Computed values

TASK predicts that a Si dangling bond (backed by two Si and one O) with Al in place of the Si near the interface of HfO2/SiO2 on Si(001) (0.5 Å into the Si from interface 4, the lower (001) face of Si against SiO2) (remark: one site in one model; shallow levels aren't counted) has a stable defect charge state q from VBM to CBM of Si of 0.00 e.
HISS predicts that O_i near the interfaces of Hf0.5Zr0.5O2 with a SiO2 interlayer on Si(001) (1.5 Å into the amorphous SiO2 from interface 3, the second interface of SiO2 with Hf0.5Zr0.5O2, bonded to 1 O + 1 Si at charge 0, bonded to 2 Si at charge -2) (remark: one site in one model; shallow levels aren't counted) has a stable defect charge state q from VBM to CBM of Si of -2 e.
r2SCAN gives interstitial O in the SiO2/Si(110) interface region (1.7 Å into the Si from interface 1, bonded to 2 Si at charge 0, bonded to 2 Si at charge -2) (remark: one site in one model; shallow levels aren't counted; the defect moves or rebonds away from this site) a stable defect charge state q from VBM to CBM of Si of 0.00 e.